Relaxed structures from a DFT study of C on Ge's site next to N on Ge's site in Ge (Fd-3m)

They can include metastable forms and reference structures, such as a clean host or a free molecule. Learned potentials proposed many of the starting structures, and made any amorphous part.

A periodic cell (CGe214N, charge -2, net moment 0.3 μB), relaxed in HSE06:
216
Lattice="-16.9712 0.0001 0 -0.0001 16.9732 0 0 0 -16.9735" pbc="T T T"
Ge -2.254 9.062 -16.623
Ge -10.613 0.701 -16.258
Ge -4.96 0.727 -16.256
Ge -16.311 0.757 -16.263
Ge -13.443 3.543 -16.267
Ge -7.772 3.543 -16.253
Ge -2.256 3.661 -16.255
Ge -16.273 6.371 -16.273
Ge -10.587 6.355 -16.256
Ge -7.653 9.059 -16.255
Ge -13.432 9.19 -16.273
Ge -16.273 12.014 -16.285
Ge -10.557 11.975 -16.263
Ge -4.944 12.014 -16.273
Ge -13.441 14.846 -16.268
Ge -7.771 14.844 -16.267
Ge -2.126 14.855 -16.273
C -5.231 6.083 -15.985
Ge -3.874 5.105 -15.007
Ge -6.209 7.44 -15.008
Ge -0.838 7.768 -14.99
Ge -3.548 10.477 -14.99
Ge -0.788 2.201 -14.873
Ge -14.861 4.955 -14.857
Ge -12.016 7.772 -14.858
Ge -9.113 10.527 -14.872
Ge -14.867 10.596 -14.869
Ge -12.008 13.407 -14.866
Ge -6.36 13.426 -14.857
Ge -0.72 13.419 -14.869
Ge -14.88 16.279 -14.866
Ge -3.543 16.272 -14.858
Ge -12.04 2.113 -14.85
Ge -6.393 2.115 -14.824
Ge -9.199 4.922 -14.823
Ge -9.201 16.247 -14.85
Ge -2.257 6.353 -13.562
Ge -4.962 9.058 -13.563
Ge -16.351 9.174 -13.528
Ge -2.142 11.935 -13.528
Ge -13.442 12.006 -13.451
Ge -16.281 14.845 -13.451
Ge -13.458 0.702 -13.438
Ge -7.791 0.682 -13.425
Ge -2.137 0.726 -13.445
Ge -16.291 3.548 -13.45
Ge -10.632 3.524 -13.425
Ge -4.963 3.542 -13.444
Ge -13.443 6.365 -13.445
Ge -7.772 6.352 -13.444
Ge -10.588 9.178 -13.445
Ge -7.767 11.995 -13.449
Ge -10.612 14.829 -13.438
Ge -4.949 14.844 -13.445
Ge -0.788 4.971 -12.103
Ge -14.901 7.781 -12.077
Ge -6.344 10.527 -12.103
Ge -0.72 10.595 -12.053
Ge -3.534 13.386 -12.077
Ge -14.874 2.127 -12.029
Ge -9.202 2.113 -12.014
Ge -3.56 2.123 -12.024
Ge -12.04 4.948 -12.015
Ge -6.393 4.922 -12.017
Ge -9.191 7.755 -12.024
Ge -3.541 7.775 -12.044
Ge -12.015 10.596 -12.041
Ge -14.85 13.437 -12.041
Ge -9.187 13.412 -12.029
Ge -6.367 16.247 -12.015
Ge -12.027 16.26 -12.028
Ge -0.72 16.272 -12.041
Ge -16.311 6.362 -10.658
Ge -4.953 11.975 -10.658
Ge -16.281 0.709 -10.61
Ge -10.614 0.7 -10.602
Ge -4.959 0.701 -10.602
Ge -13.458 3.536 -10.603
Ge -7.791 3.524 -10.584
Ge -2.137 3.544 -10.628
Ge -10.613 6.356 -10.602
Ge -4.96 6.355 -10.628
Ge -13.449 9.18 -10.642
Ge -7.771 9.178 -10.628
Ge -2.129 9.187 -10.625
Ge -16.269 12.017 -10.636
Ge -10.606 12.006 -10.61
Ge -13.439 14.848 -10.613
Ge -7.778 14.829 -10.603
Ge -2.136 14.838 -10.642
Ge -12.027 2.126 -9.189
Ge -6.367 2.113 -9.176
Ge -0.72 2.139 -9.201
Ge -9.201 4.948 -9.176
Ge -14.879 4.964 -9.207
Ge -3.543 4.957 -9.2
Ge -12.023 7.779 -9.192
Ge -6.358 7.772 -9.2
Ge -0.712 7.781 -9.208
Ge -14.84 10.61 -9.221
Ge -9.175 10.596 -9.201
Ge -3.534 10.603 -9.207
Ge -12.015 13.435 -9.201
Ge -6.35 13.407 -9.207
Ge -0.706 13.446 -9.221
Ge -14.852 16.273 -9.201
Ge -9.188 16.26 -9.189
Ge -3.536 16.264 -9.192
Ge -13.439 0.712 -7.776
Ge -7.778 0.702 -7.758
Ge -2.135 0.741 -7.766
Ge -16.28 3.549 -7.774
Ge -10.612 3.536 -7.758
Ge -4.949 3.543 -7.772
Ge -13.441 6.366 -7.775
Ge -7.771 6.365 -7.772
Ge -2.126 6.372 -7.783
Ge -16.251 9.197 -7.805
Ge -10.573 9.18 -7.766
Ge -4.943 9.19 -7.783
Ge -13.426 12.02 -7.789
Ge -7.766 12.006 -7.774
Ge -2.118 12.035 -7.805
Ge -10.603 14.848 -7.776
Ge -4.949 14.846 -7.775
Ge -16.267 14.861 -7.789
Ge -14.85 2.139 -6.365
Ge -6.359 4.955 -6.354
Ge -14.851 7.791 -6.364
Ge -3.525 7.79 -6.358
Ge -11.995 10.61 -6.375
Ge -0.683 10.632 -6.406
Ge -14.837 13.45 -6.378
Ge -9.175 13.437 -6.365
Ge -3.524 13.436 -6.364
Ge -12.015 16.273 -6.363
Ge -0.706 16.293 -6.375
Ge -9.187 2.127 -6.34
Ge -3.534 2.175 -6.314
Ge -12.008 4.965 -6.336
Ge -0.719 4.967 -6.348
Ge -9.139 7.781 -6.314
Ge -6.347 10.596 -6.348
Ge -6.35 16.279 -6.336
Ge -13.41 9.197 -4.964
Ge -2.086 9.23 -4.987
Ge -16.249 12.038 -4.966
Ge -2.118 14.877 -4.964
Ge -16.269 0.735 -4.945
Ge -10.605 0.709 -4.934
Ge -4.953 0.757 -4.903
Ge -13.442 3.549 -4.935
Ge -7.767 3.548 -4.924
Ge -2.142 3.626 -4.864
Ge -16.273 6.383 -4.942
Ge -10.557 6.362 -4.903
Ge -4.944 6.371 -4.942
Ge -7.688 9.174 -4.864
Ge -10.579 12.017 -4.946
Ge -4.932 12.014 -4.943
Ge -7.766 14.845 -4.935
Ge -13.426 14.861 -4.948
Ge -14.81 10.632 -3.56
Ge -0.683 13.477 -3.56
Ge -12.015 2.14 -3.524
Ge -6.344 2.201 -3.455
Ge -0.72 2.152 -3.524
Ge -14.867 4.968 -3.524
Ge -9.113 4.971 -3.455
Ge -12.008 7.781 -3.532
Ge -0.702 7.829 -3.542
Ge -9.163 10.595 -3.523
Ge -3.486 10.614 -3.542
Ge -11.995 13.446 -3.538
Ge -6.347 13.42 -3.524
Ge -14.841 16.293 -3.538
Ge -9.175 16.272 -3.524
Ge -3.534 16.279 -3.532
Ge -3.547 5.089 -3.405
Ge -6.226 7.768 -3.405
Ge -16.229 9.229 -2.158
Ge -2.086 12.058 -2.158
Ge -13.449 0.741 -2.108
Ge -7.771 0.726 -2.106
Ge -2.129 0.724 -2.115
Ge -10.588 3.544 -2.106
Ge -16.351 3.626 -2.102
Ge -13.432 6.372 -2.118
Ge -10.59 9.187 -2.115
Ge -7.689 11.936 -2.102
Ge -13.41 12.036 -2.125
Ge -10.573 14.838 -2.108
Ge -16.251 14.877 -2.125
Ge -4.943 14.855 -2.118
Ge -4.962 3.661 -1.987
Ge -7.653 6.353 -1.987
Ge -2.254 6.721 -1.99
Ge -4.593 9.061 -1.99
N -3.178 8.137 -1.065
Ge -0.702 10.614 -0.758
Ge -9.191 2.123 -0.684
Ge -3.541 2.143 -0.703
Ge -14.901 2.176 -0.709
Ge -12.016 4.957 -0.701
Ge -0.838 5.089 -0.696
Ge -14.857 7.79 -0.718
Ge -9.172 7.775 -0.703
Ge -6.226 10.477 -0.697
Ge -12.008 10.603 -0.709
Ge -14.851 13.436 -0.719
Ge -9.139 13.386 -0.709
Ge -3.525 13.43 -0.718
Ge -12.023 16.264 -0.707
Ge -6.358 16.271 -0.701
Ge -0.712 16.279 -0.709
Ge -6.209 5.106 -0.369

A periodic cell (CGe214N, charge -3), relaxed in HSE06:
216
Lattice="-16.9712 0.0001 0 -0.0001 16.9732 0 0 0 -16.9735" pbc="T T T"
Ge -2.029 3.625 -16.379
Ge -16.316 6.262 -16.369
Ge -4.915 6.492 -16.45
Ge -16.275 0.731 -16.271
Ge -10.586 0.722 -16.272
Ge -4.927 0.729 -16.29
Ge -13.447 3.531 -16.269
Ge -7.746 3.568 -16.294
Ge -10.616 6.36 -16.274
Ge -13.443 9.18 -16.28
Ge -7.807 9.197 -16.265
Ge -10.613 12.027 -16.27
Ge -4.935 11.978 -16.294
Ge -16.203 12.064 -16.257
Ge -7.762 14.846 -16.273
Ge -13.418 14.885 -16.264
Ge -2.118 14.854 -16.271
Ge -1.909 9.296 -16.127
Ge -3.501 5.019 -14.982
Ge -12.015 2.128 -14.861
Ge -6.346 2.14 -14.874
Ge -0.74 2.159 -14.884
Ge -14.867 4.963 -14.877
Ge -9.181 4.956 -14.867
Ge -12.027 7.778 -14.855
Ge -6.348 7.777 -14.904
Ge -12.018 13.45 -14.852
Ge -6.347 13.409 -14.873
Ge -0.689 13.451 -14.853
Ge -14.855 16.289 -14.858
Ge -9.175 16.27 -14.859
Ge -3.533 16.276 -14.86
Ge -0.609 7.696 -14.826
Ge -14.824 10.613 -14.847
Ge -9.209 10.612 -14.847
Ge -3.496 10.633 -14.819
Ge -7.761 0.724 -13.45
Ge -2.115 0.723 -13.45
Ge -16.266 3.535 -13.457
Ge -4.92 3.603 -13.512
Ge -7.759 6.375 -13.46
Ge -2.122 6.357 -13.452
Ge -4.937 9.184 -13.458
Ge -4.943 14.845 -13.454
Ge -13.432 0.719 -13.438
Ge -10.6 3.544 -13.447
Ge -13.445 6.358 -13.447
Ge -16.239 9.193 -13.43
Ge -10.615 9.191 -13.434
Ge -13.424 12.03 -13.427
Ge -7.773 12.018 -13.442
Ge -2.101 12.055 -13.41
Ge -16.259 14.871 -13.432
Ge -10.595 14.86 -13.44
Ge -3.537 2.155 -12.058
Ge -14.855 2.132 -12.025
Ge -9.186 2.127 -12.031
Ge -0.711 4.941 -12.031
Ge -12.021 4.955 -12.03
Ge -6.347 4.957 -12.045
Ge -14.838 7.779 -12.011
Ge -9.181 7.782 -12.033
Ge -3.525 7.776 -12.029
Ge -12.019 10.609 -12.009
Ge -6.351 10.601 -12.034
Ge -0.697 10.605 -12.018
Ge -14.851 13.443 -12.018
Ge -9.184 13.439 -12.024
Ge -3.53 13.459 -12.006
Ge -12.019 16.271 -12.025
Ge -6.355 16.267 -12.037
Ge -0.711 16.282 -12.019
Ge -16.265 0.717 -10.601
Ge -10.603 0.713 -10.612
Ge -4.941 0.719 -10.629
Ge -13.439 3.545 -10.609
Ge -7.765 3.541 -10.622
Ge -2.123 3.536 -10.604
Ge -16.276 6.367 -10.61
Ge -10.603 6.366 -10.616
Ge -4.941 6.363 -10.609
Ge -13.438 9.196 -10.594
Ge -7.766 9.191 -10.611
Ge -2.118 9.191 -10.603
Ge -16.263 12.024 -10.597
Ge -10.597 12.024 -10.602
Ge -4.94 12.018 -10.609
Ge -13.433 14.856 -10.604
Ge -7.769 14.856 -10.611
Ge -2.116 14.869 -10.589
Ge -12.024 2.125 -9.196
Ge -6.355 2.122 -9.202
Ge -0.71 2.125 -9.179
Ge -14.862 4.952 -9.19
Ge -9.187 4.952 -9.203
Ge -3.528 4.954 -9.18
Ge -12.028 7.772 -9.194
Ge -6.356 7.777 -9.19
Ge -0.717 7.771 -9.175
Ge -14.862 10.601 -9.175
Ge -9.182 10.605 -9.19
Ge -3.534 10.603 -9.183
Ge -12.022 13.434 -9.189
Ge -6.356 13.436 -9.194
Ge -0.714 13.435 -9.179
Ge -14.853 16.268 -9.188
Ge -9.19 16.267 -9.196
Ge -3.533 16.284 -9.176
Ge -13.44 0.714 -7.774
Ge -7.773 0.707 -7.783
Ge -10.606 3.539 -7.784
Ge -4.949 3.529 -7.774
Ge -16.284 3.555 -7.758
Ge -13.459 6.374 -7.769
Ge -7.772 6.355 -7.779
Ge -16.279 9.189 -7.752
Ge -10.618 9.193 -7.789
Ge -4.932 9.173 -7.763
Ge -13.442 12.022 -7.771
Ge -7.765 12.02 -7.771
Ge -2.115 12.006 -7.757
Ge -4.941 14.839 -7.763
Ge -16.269 14.854 -7.769
Ge -10.606 14.852 -7.777
Ge -2.131 0.729 -7.746
Ge -2.126 6.363 -7.741
Ge -14.861 2.126 -6.361
Ge -9.193 2.121 -6.367
Ge -12.039 4.945 -6.373
Ge -6.348 4.955 -6.358
Ge -9.213 7.77 -6.387
Ge -12.029 10.601 -6.361
Ge -6.352 10.596 -6.359
Ge -14.864 13.43 -6.351
Ge -9.187 13.436 -6.363
Ge -12.027 16.265 -6.363
Ge -6.353 16.27 -6.361
Ge -3.513 2.172 -6.316
Ge -0.707 4.958 -6.309
Ge -14.89 7.757 -6.325
Ge -3.544 7.771 -6.309
Ge -0.746 10.568 -6.317
Ge -3.54 13.402 -6.33
Ge -0.714 16.266 -6.349
Ge -7.769 3.527 -4.958
Ge -10.626 6.361 -4.96
Ge -7.804 9.183 -4.981
Ge -10.61 12.023 -4.953
Ge -16.287 0.728 -4.935
Ge -10.608 0.704 -4.95
Ge -4.945 0.722 -4.948
Ge -13.455 3.545 -4.941
Ge -4.876 6.256 -4.897
Ge -16.349 6.433 -4.854
Ge -2.045 9.073 -4.852
Ge -13.454 9.193 -4.948
Ge -4.922 11.948 -4.887
Ge -16.273 11.998 -4.942
Ge -7.766 14.848 -4.948
Ge -2.123 14.837 -4.931
Ge -13.447 14.853 -4.946
Ge -2.189 3.645 -4.849
Ge -9.225 4.921 -3.557
Ge -6.437 7.677 -3.64
Ge -12.043 2.11 -3.542
Ge -6.338 2.147 -3.52
Ge -0.712 2.178 -3.534
Ge -14.894 4.949 -3.541
Ge -12.042 7.77 -3.536
Ge -3.531 10.463 -3.464
Ge -14.875 10.581 -3.509
Ge -9.198 10.6 -3.543
Ge -12.025 13.438 -3.535
Ge -6.349 13.421 -3.537
Ge -0.729 13.393 -3.516
Ge -14.871 16.267 -3.535
Ge -9.184 16.267 -3.534
Ge -3.528 16.278 -3.529
Ge -3.262 5.256 -3.249
Ge -0.982 7.475 -3.233
Ge -4.86 3.615 -2.222
Ge -16.331 9.101 -2.195
Ge -13.467 0.718 -2.115
Ge -7.763 0.716 -2.131
Ge -2.125 0.746 -2.122
Ge -10.629 3.521 -2.126
Ge -16.352 3.633 -2.062
Ge -7.821 6.331 -2.148
Ge -13.469 6.361 -2.123
Ge -5.092 9.027 -2.144
Ge -10.62 9.189 -2.13
Ge -13.444 12.019 -2.13
Ge -7.785 12.022 -2.128
Ge -2.126 11.95 -2.085
Ge -16.284 14.843 -2.121
Ge -4.94 14.846 -2.123
Ge -10.609 14.858 -2.125
Ge -0.983 5.246 -1.01
Ge -6.333 4.954 -0.776
Ge -9.174 2.138 -0.716
Ge -14.893 2.164 -0.732
Ge -3.537 2.184 -0.715
Ge -12.039 4.95 -0.717
Ge -14.888 7.78 -0.704
Ge -9.203 7.771 -0.721
C -4.105 8.021 -0.669
Ge -12.028 10.609 -0.71
Ge -6.391 10.571 -0.735
Ge -0.582 10.629 -0.701
Ge -9.194 13.441 -0.71
Ge -3.524 13.421 -0.711
Ge -14.817 13.473 -0.711
Ge -12.013 16.293 -0.715
Ge -6.351 16.271 -0.711
Ge -0.717 16.283 -0.716
N -3.093 8.687 -0.438
